Simulation summary

Si27C18O45H54 supercell representing low-k OSG (SiCOH) with 2 terminal methyls per 3 Si, reaction Si-CH3 + HCl → Si-Cl + CH4 of one molecule with one Si-CH3 bond, at one 1.84 Å bond picked for a low transition state, with the attacked Si bonded to 3 O and 1 C, and the leaving C to 3 H and 1 Si at angles of 109°, 112° and 112° to the bond, in the product | r²SCAN+rVV10 (remark: the glass is a bond-switching model) | distance between the attacked Si and the Cl of the molecule 2.04 Å
a-SiC:H with 42 at.% H (modeled as Si40C44H60), reaction Si-H + HCl → Si-Cl + H2 of one molecule with one Si-H bond, at one 1.49 Å bond picked for a low transition state and for a low product, with the attacked Si bonded to 1 H and 3 C, and the leaving H to 1 Si, in the product | r²SCAN+rVV10 (remark: the glass is a bond-switching model) | distance between the attacked Si and the Cl of the molecule 2.10 Å
SiO2 glass with six Si atoms per OH group (represented by Si36O75H6), reaction Si-OH + HCl → Si-Cl + H2O of one molecule with one Si-OH bond, at one 1.62 Å bond picked as typical, with the attacked Si bonded to 4 O, and the leaving O to 1 H and 1 Si at an angle of 114° to the bond, in the product | r²SCAN+rVV10 (remark: the glass is a bond-switching model) | distance between the attacked Si and the Cl of the molecule 2.04 Å
organosilicate glass (SiCOH) with one methyl group to each Si (modelled as Si22C22O33H66), reaction Si-CH3 + HCl → Si-Cl + CH4 of one molecule with one Si-CH3 bond, at one 1.84 Å bond picked as typical, with the attacked Si bonded to 3 O and 1 C, and the leaving C to 3 H and 1 Si at angles of 110°, 111° and 112° to the bond, in the product | r²SCAN+rVV10 (remark: the glass is a bond-switching model) | distance between the attacked Si and the Cl of the molecule 2.05 Å